DFT results

When FeCo$_3$ (space group I4/mmm) is calculated with PBEsol, the bulk modulus is 230 GPa.
We ran PBEsol on Y$_4$Ir$_7$Pb$_6$ (space group Im$\bar{3}$m) (+1% [001] uniaxial strain) and found that its volume is 20.2 Å³/atom.
When Ba$_5$Ga$_5$Sn (space group P$\bar{6}$m2) ((0001) in-plane biaxial strain of +3.6%) is calculated with PBEsol, the volume is 31.0 Å³/atom.
When KSbI$_4$ (space group C2/m) (+1.5% biaxial strain parallel to (100), zero out-of-plane strain) is calculated with rev-vdW-DF2, the calculated band gap is 1.43 eV.